With r2SCAN, we obtain for trigonal rubidium magnesium chromium hydride Rb2MgCrH6 (#164) an electron effective mass of 1.41 m0. Calculations on monoclinic titanium ruthenium oxide TiRuO3 (#11) with PBEsol+U (remark: doubtful) yield an electron effective mass of 1.33 m0. With r2SCAN, we obtain for orthorhombic MgCd2ZnTe2S2 (#35) an electron effective mass of 0.16 m0. Calculations on tetragonal Tl2ZnSiTe4 (#121) with LDA yield an electron effective mass of 0.35 m0.